L12 PtNi₃ [#221], AFM stacking of FM (111) layers by OFR2 => mean density of states in a window of roughly ±0.4 eV centred on EF 1.895 states/eV per atom, highest spin moment of any atom 0.337 μB, ΔE relative to the ferromagnetic (FM) start 41.65 meV per Ni atom